First-principles data

formula & symmetry & case & theory & calculated smallest direct gap [eV] \\
\hline
ordered Mg0.25Hg0.75Te & P-4m2, tetragonal & - & N12-SX & 0.558 \\
hafnium lead oxide Hf3PbO8 & Immm, orthorhombic & under biaxial strain of -3% in the (001) plane, other dimensions fixed & r2SCAN & 2.560 \\